Calculated properties

β-Ge3N4, under uniaxial strain of -1.6% in the [0001] direction by DFT-r2SCAN → V/N 12 Å3/atom
MnCrGa2 (No. 225) by DFT (LDA) → V/N 12 Å3/atom